Q: What does rev-vdW-DF2 + harmonic transition-state theory give for outward diffusion of B at the Al/Rh-terminated RhAl(110) surface (1.3 B atoms/nm², from its most stable site 2.15 to 4.3 Å deep to that up to 2.15 Å deep) (remark: not checked against measurements)?
A: The log₁₀ k (T = 200 °C, k in s⁻¹) is 7.4, the log₁₀ k (T = 300 °C, k in s⁻¹) is 8.4 and the log₁₀ k (T = 400 °C, k in s⁻¹) is 9.1.